With r²SCAN, we obtain for a free-standing (110) nanofilm (thickness 0.57 nm) of tetragonal copper dialuminide (CuAl2) [I4/mcm, tetragonal] (5 atomic planes thick, aluminum outermost on each side, initially 1.35 Å from the aluminum plane beneath) (remark: not checked against measurements) an energy per atom relative to the bulk crystal at 0 K (excess atoms referenced to Al metal) of 0.353 eV atom⁻¹ and a 0 K surface excess energy per nominal area with a metallic Al reservoir for off-stoichiometric atoms of 1.11 J m-2.
Calculations on a free-standing (111) nanofilm (thickness 0.22 nm) of cubic iridium (Ir) [Fm-3m, cubic] (1 monolayer) with r²SCAN (remark: not checked against measurements; the relaxation wasn't fully converged; magnetic here, unlike the bulk, perhaps spuriously) yield an energy per atom relative to the bulk crystal at 0 K of 2.080 eV atom⁻¹ and a (E − E_bulk)/A at 0 K (A the nominal surface area) of 2.59 J m-2.
With r²SCAN, we obtain for a free-standing 0.75 nm diameter [111] nanowire of RhSi [P213] (28 atoms per repeat, as Rh14Si14) (remark: not checked against measurements; partly reconstructed from the ideal cut) an energy per atom relative to the bulk crystal at 0 K of 0.897 eV atom⁻¹ and a (E − E_bulk)/A at 0 K (A the nominal surface area) of 2.10 J m-2.
Calculations on a free-standing 0.64 nm thick (100) film of TiN [Fm-3m] (3 atomic layers) with PBEsol on rescaled r²SCAN geometries (remark: not checked against measurements) yield an energy per atom relative to the bulk crystal at 0 K of 0.271 eV atom⁻¹ and a (E − E_bulk)/A at 0 K (A the nominal surface area) of 1.47 J m-2.
Calculations on a free-standing (110) nanofilm (thickness 0.73 nm) of cubic elemental silver (Ag) [Fm-3m, cubic] (5 monolayers) with r²SCAN (remark: not checked against measurements) yield an energy per atom relative to the bulk crystal at 0 K of 0.315 eV atom⁻¹ and a (E − E_bulk)/A at 0 K (A the nominal surface area) of 1.06 J m-2.
Calculations on a free-standing (100) nanofilm (thickness 0.92 nm) of cubic zirconium mononitride (ZrN) [Fm-3m, cubic] (4 monolayers) with PBEsol on rescaled r²SCAN geometries (remark: not checked against measurements) yield an energy per atom relative to the bulk crystal at 0 K of 0.268 eV atom⁻¹ and a (E − E_bulk)/A at 0 K (A the nominal surface area) of 1.66 J m-2.
Calculations on a free-standing [110] NW (diameter 1.26 nm) of cubic platinum (Pt) [Fm-3m, cubic] (23-atom repeat unit) with r²SCAN on rescaled PBEsol geometries (remark: not checked against measurements) yield an energy per atom relative to the bulk crystal at 0 K of 0.569 eV atom⁻¹ and a (E − E_bulk)/A at 0 K (A the nominal surface area) of 1.88 J m-2.
With PBEsol on rescaled r²SCAN geometries, we obtain for a free-standing (112) nanofilm (thickness 1.09 nm) of tetragonal tantalum monophosphide (TaP) [I4_1md, tetragonal] (10-atomic-layer slab, asymmetrically terminated, topmost layer Ta) (remark: not checked against measurements) an energy per atom relative to the bulk crystal at 0 K of 0.454 eV atom⁻¹ and a (E − E_bulk)/A at 0 K (A the nominal surface area) of 2.54 J m-2.
With RPBE on rescaled r²SCAN geometries, we obtain for a free-standing [100] NW (diameter 0.59 nm) of orthorhombic titanium monosilicide (TiSi) [Pnma, orthorhombic] (Ti6Si6 per period, 12 atoms in total) (remark: not checked against measurements; partly reconstructed from the ideal cut) an energy per atom relative to the bulk crystal at 0 K of 1.215 eV atom⁻¹ and a (E − E_bulk)/A at 0 K (A the nominal surface area) of 1.90 J m-2.
Calculations on a free-standing (100) nanofilm (thickness 1.21 nm) of cubic cobalt metal (Co) [Fm-3m, cubic] (7 monolayers) with GGA-PBEsol (remark: not checked against measurements) yield an energy per atom relative to the bulk crystal at 0 K of 0.314 eV atom⁻¹ and a (E − E_bulk)/A at 0 K (A the nominal surface area) of 2.94 J m-2.
Calculations on a free-standing (10-10) nanofilm (thickness 0.84 nm) of hexagonal molybdenum monophosphide (MoP) [P-6m2, hexagonal] (6-atomic-layer slab, asymmetrically terminated, topmost layer P) with r²SCAN (remark: not checked against measurements) yield an energy per atom relative to the bulk crystal at 0 K of 0.495 eV atom⁻¹ and a (E − E_bulk)/A at 0 K (A the nominal surface area) of 2.31 J m-2.
Calculations on a free-standing [2-1-10] NW (diameter 0.43 nm) of hexagonal tungsten monocarbide (WC) [P-6m2, hexagonal] (W2C2 per period, 4 atoms in total) with RPBE on rescaled r²SCAN geometries (remark: not checked against measurements; partly reconstructed from the ideal cut) yield an energy per atom relative to the bulk crystal at 0 K of 2.238 eV atom⁻¹ and a (E − E_bulk)/A at 0 K (A the nominal surface area) of 3.62 J m-2.
Calculations on a free-standing [0001] NW (diameter 0.48 nm) of hexagonal vanadium disilicide (VSi2) [P6_222, hexagonal] (V3Si6 per period, 9 atoms in total) with PBEsol on rescaled r²SCAN geometries (remark: not checked against measurements; partly reconstructed from the ideal cut) yield an energy per atom relative to the bulk crystal at 0 K of 1.522 eV atom⁻¹ and a (E − E_bulk)/A at 0 K (A the nominal surface area) of 2.33 J m-2.
Calculations on a free-standing 1.21 nm diameter [2-1-10] nanowire of Ru [P63/mmc] (23 atoms per repeat) with RPBE on rescaled r²SCAN geometries (remark: not checked against measurements) yield an energy per atom relative to the bulk crystal at 0 K of 0.787 eV atom⁻¹ and a (E − E_bulk)/A at 0 K (A the nominal surface area) of 2.76 J m-2.
Calculations on a free-standing [100] NW (diameter 1.73 nm) of cubic scandium trialuminide (Al3Sc) [Pm-3m, cubic] (Al42Sc14 per period, 56 atoms in total) with RPBE on rescaled r²SCAN geometries (remark: not checked against measurements) yield an energy per atom relative to the bulk crystal at 0 K of 0.352 eV atom⁻¹ and a (E − E_bulk)/A at 0 K (A the nominal surface area) of 1.39 J m-2.
With r²SCAN, we obtain for a free-standing (001) nanofilm (thickness 1.07 nm) of tetragonal titanium trialuminide (Al3Ti) [I4/mmm, tetragonal] (D022 structure, 5 atomic layers, both faces Al-terminated) (remark: not checked against measurements) an energy per atom relative to the bulk crystal at 0 K (excess atoms referenced to Al metal) of 0.249 eV atom⁻¹ and a 0 K surface excess energy per nominal area with a metallic Al reservoir for off-stoichiometric atoms of 1.37 J m-2.
Calculations on a free-standing 1.31 nm thick (100) film of CoSi [P213] (24 atomic layers, both faces Co/Si-terminated and cut 0.87 Å above the next Co/Si layer) with r²SCAN (remark: not checked against measurements; magnetic here, unlike the bulk, perhaps spuriously) yield an energy per atom relative to the bulk crystal at 0 K of 0.204 eV atom⁻¹ and a (E − E_bulk)/A at 0 K (A the nominal surface area) of 2.04 J m-2.
Calculations on a free-standing [111] NW (diameter 0.65 nm) of cubic nickel monoaluminide (NiAl) [Pm-3m, cubic] (Al7Ni7 per period, 14 atoms in total) with RPBE on rescaled r²SCAN geometries (remark: not checked against measurements) yield an energy per atom relative to the bulk crystal at 0 K of 0.833 eV atom⁻¹ and a (E − E_bulk)/A at 0 K (A the nominal surface area) of 1.78 J m-2.
Calculations on a free-standing (111) nanofilm (thickness 0.61 nm) of cubic cobalt disilicide (CoSi2) [Fm-3m, cubic] (slab of 6 atomic layers cleaved to leave Si 0.77 Å above the underlying Co plane on each face) with r²SCAN (remark: not checked against measurements) yield an energy per atom relative to the bulk crystal at 0 K of 0.410 eV atom⁻¹ and a (E − E_bulk)/A at 0 K (A the nominal surface area) of 1.61 J m-2.
With PBEsol on rescaled r²SCAN geometries, we obtain for a free-standing [111] NW (diameter 0.47 nm) of cubic wolfram (W) [Im-3m, cubic] (3-atom repeat unit) (remark: not checked against measurements) an energy per atom relative to the bulk crystal at 0 K of 3.222 eV atom⁻¹ and a (E − E_bulk)/A at 0 K (A the nominal surface area) of 3.85 J m-2.
With PBEsol on rescaled r²SCAN geometries, we obtain for a free-standing (100) nanofilm (thickness 1.79 nm) of cubic aluminium (Al) [Fm-3m, cubic] (9 monolayers) (remark: not checked against measurements) an energy per atom relative to the bulk crystal at 0 K of 0.124 eV atom⁻¹ and a (E − E_bulk)/A at 0 K (A the nominal surface area) of 1.10 J m-2.
With RPBE on rescaled r²SCAN geometries, we obtain for a free-standing 0.5 nm thick (010) film of NiSi [Pnma] (3 atomic layers) (remark: not checked against measurements) an energy per atom relative to the bulk crystal at 0 K of 0.487 eV atom⁻¹ and a (E − E_bulk)/A at 0 K (A the nominal surface area) of 1.59 J m-2.
With RPBE on rescaled r²SCAN geometries, we obtain for a free-standing [111] NW (diameter 0.42 nm) of cubic intermetallic PtAl [P2_13, cubic] (Al4Pt4 per period, 8 atoms in total) (remark: not checked against measurements; partly reconstructed from the ideal cut) an energy per atom relative to the bulk crystal at 0 K of 1.425 eV atom⁻¹ and a (E − E_bulk)/A at 0 K (A the nominal surface area) of 1.60 J m-2.
With r²SCAN, we obtain for a free-standing [110] NW (diameter 0.98 nm) of cubic rhodium aluminide (RhAl) [Pm-3m, cubic] (Al12Rh12 per period, 24 atoms in total) (remark: not checked against measurements) an energy per atom relative to the bulk crystal at 0 K of 0.843 eV atom⁻¹ and a (E − E_bulk)/A at 0 K (A the nominal surface area) of 2.50 J m-2.